Calculated properties

InBa₃Se₄Br (space group I4/mcm, No. 140) by r²SCAN+rVV10 -> DOS effective mass md* of the conduction band 0.46 m_e, effective density of states at the conduction band edge at 300 K 7.8e+18 cm^-3, splitting between the lowest and second-lowest conduction bands 0.40 eV, effective mass (holes) 0.83 m_e, hole density-of-states effective mass 0.91 m_e, hole effective density of states (Nv) at 300 K 2.2e+19 cm^-3
KAu(N3)4 (space group C2/c) by r2SCAN -> elastic stiffness C11 21.8 GPa, elastic stiffness C12 13.7 GPa, elastic stiffness C13 10.2 GPa, elastic stiffness C22 36.6 GPa, elastic stiffness C23 13.0 GPa, elastic stiffness C33 18.8 GPa